Q: What does r2SCAN give for orthorhombic Cu3NiNb2Ti2 in Pmm2, no. 25?
A: The avg. distance from Nb to its 14 NNs is 2.894 angstrom.